Computed values

| compound | case | theory | remark | barrier for the same area of wall without the defect [eV] |
|---|---|---|---|---|
| proton bound to O at the head-to-tail 90° domain wall on (101) in tetragonal PbTiO3 | defect coordinates (0, 0.5, 0.5) referred to the nonpolar parent cell, charge q = +1, wall coverage of one defect per 89 Å² | r²SCAN on r²SCAN+rVV10 geometries | not checked against measurements; a lower bound | 0.047 |
| Ce in place of Hf at the 180° domain wall on (010) in polar orthorhombic (Pca21) Hf0.5Zr0.5O2 | with the tetragonal pattern kept and the polar layers in register, cations ordered in planes that alternate along c, charge 0, defect at (0, 0, 0) of the non-polar parent's cell, one defect per 53 Å² of wall, wall moving with oxygen staying in its cation tetrahedron | PBEsol on r²SCAN+rVV10 geometries | not checked against measurements | 0.127 |
| Mg dopant on the Hf site at the 180° (010) domain wall in orthorhombic Pca2_1 HfO₂ | no sign change of the tetragonal X_2⁻ mode, polar layers in register, net charge -2, defect at fractional position (0, 0, 0) of the nonpolar parent, wall area 53 Å² per defect, wall migration by the shift-inside path (O stays in its cation tetrahedron) | PBEsol on r²SCAN+rVV10 geometries | not checked against measurements | 0.234 |
| substitutional Mg on the Ti site at the 180° domain wall lying in the (100) plane of tetragonal BaTiO₃ | biaxially clamped to SrTiO₃ along a and b, defect charge state -2, located at (0.5, 0.5, 0.5) of the paraelectric parent cell, periodic wall area 65 Å² per defect, wall moved without bending | r²SCAN on r²SCAN+rVV10 geometries | not checked against measurements | 0.337 |
| Ta dopant on the Hf site at the 180° (100) domain wall in orthorhombic Pca2_1 HfO₂ | tetragonal mode flipped across the wall, polar layers aligned, charge state +1, fractional position (0, 0, 0) in the non-polar parent cell, 1 defect per 51 Å² of wall, O passing through the cation plane as the wall moves | PBEsol on r²SCAN+rVV10 geometries | not checked against measurements | 0.103 |
| Zr substituting for Al at the 180° domain wall on (213̄0) in wurtzite AlN | stepped IDB* (a kink each 2½ cells), propagating through movement of those kinks, net defect charge +1, one defect in each 123 Å² of wall | PBEsol on r²SCAN+rVV10 geometries | not checked against measurements | 1.397 |